Computed values

amorphous In-Zn oxide (In:Zn = 2:1), O atom (bonded to 3 In and 1 Zn; 2.74 Å from the defect) at an O vacancy holding one H (charge -1; as H on metal; the missing O was bonded to 3 In; nearest metals In at 1.8 Å, In at 2.1 Å, In at 2.7 Å, In at 3.5 Å and In at 3.6 Å)
functional: LAK on r²SCAN geometries
remark: such values missed their lab check; a learned potential made the glass; it may ionize in a larger cell; metals trap two of the electrons, and in HSE06 such forms are almost never as stable as charge +1
¹⁷O quadrupolar coupling constant C_Q: 2.96 MHz

a-In–Ga–Zn–O with cation ratio In:Ga:Zn = 2:3:1, O atom (bonded to 1 In, 1 Ga and 2 Zn; 1.61 Å from the defect) at interstitial H (charge +1; as a hydroxyl; nearest metals Zn at 2.3 Å, Zn at 2.4 Å, Ga at 2.4 Å, Ga at 2.5 Å and In at 3.0 Å)
functional: HSE06 on r²SCAN geometries
remark: such values missed their lab check; a learned potential made the glass
¹⁷O quadrupolar coupling constant C_Q: 2.44 MHz

a-GaZnO (Ga:Zn = 2:1), O atom (bonded to 2 Ga and 1 Zn; 3.38 Å from the defect) at interstitial H (charge -1; as a hydroxyl; nearest metals Zn at 2.3 Å, Ga at 2.4 Å, Zn at 2.9 Å, Ga at 2.9 Å and Ga at 3.1 Å)
functional: LAK on r²SCAN geometries
remark: such values missed their lab check; a learned potential made the glass; metals trap two of the electrons; includes a lasting rearrangement of the glass
¹⁷O quadrupolar coupling constant C_Q: 4.83 MHz

a-InGaO (In:Ga = 1:5), O atom (bonded to 1 In and 2 Ga; 3.59 Å from the defect) at interstitial H (charge -1; as a hydroxyl; nearest metals Ga at 2.3 Å, Ga at 2.8 Å, Ga at 2.8 Å, Ga at 2.8 Å and Ga at 3.2 Å)
functional: r²SCAN
remark: such values missed their lab check; a learned potential made the glass; the structure isn't a minimum in HSE06; metals trap two of the electrons, and in HSE06 such forms are almost never as stable as charge +1
¹⁷O quadrupolar coupling constant C_Q: 5.48 MHz
electric-field-gradient (EFG) asymmetry η: 0.81

amorphous In-Ga-Zn oxide (In:Ga:Zn = 1:4:1), O atom (bonded to 2 Ga and 2 Zn; 3.05 Å from the defect) at an O vacancy holding one H (charge +1; as H on metal; the missing O was bonded to 1 In, 2 Ga and 1 Zn; nearest metals Ga at 1.8 Å, In at 2.3 Å, Ga at 2.8 Å, Zn at 2.9 Å and Zn at 3.2 Å)
functional: r²SCAN
remark: such values missed their lab check; a learned potential made the glass
¹⁷O quadrupolar coupling constant C_Q: 4.10 MHz
electric-field-gradient (EFG) asymmetry η: 0.61

a-InGaO (In:Ga = 2:1), O atom (bonded to 3 In and 1 Ga; 3.46 Å from the defect) at an O vacancy with one H 4.1 Å away (charge -1; as H on metal; the missing O was bonded to 1 In and 2 Ga; the metals nearest to the vacant site are In at 1.6 Å, In at 1.6 Å, In at 2.9 Å, In at 3.2 Å and Ga at 3.5 Å)
functional: LAK on r²SCAN geometries
remark: such values missed their lab check; a learned potential made the glass; metals trap two of the electrons, and in HSE06 such forms are almost never as stable as charge +1
¹⁷O quadrupolar coupling constant C_Q: -2.59 MHz

a-In–Ga–Zn–O with cation ratio In:Ga:Zn = 5:1:3, O atom (bonded to 3 In and 1 Zn; 2.93 Å from the defect) at interstitial H (charge -1; as H on metal; nearest metals Zn at 1.7 Å, In at 1.9 Å, In at 2.7 Å, In at 3.3 Å and Ga at 3.3 Å)
functional: r²SCAN
remark: such values missed their lab check; a learned potential made the glass; usually not the lowest form at this charge
¹⁷O quadrupolar coupling constant C_Q: 2.05 MHz
electric-field-gradient (EFG) asymmetry η: 0.62

a-In–Ga–Zn–O with cation ratio In:Ga:Zn = 3:2:1, O atom (bonded to 2 In and 1 Ga; 3.27 Å from the defect) at an O vacancy holding one H (charge +1; as H on metal; the missing O was bonded to 2 In and 1 Ga; nearest metals Ga at 1.8 Å, In at 2.2 Å, In at 2.3 Å, In at 3.6 Å and Ga at 3.7 Å)
functional: HSE06 on r²SCAN geometries
remark: such values missed their lab check; a learned potential made the glass
¹⁷O quadrupolar coupling constant C_Q: 5.83 MHz